First-principles data

Task: estimate the GFN1-xTB (tight binding) result for gallium arsenide (-2% uniaxial deformation along [001]).
Answer: strain-induced change in total energy 1.594 meV/atom and axial stress under uniaxial loading (tensile positive) -1.046 GPa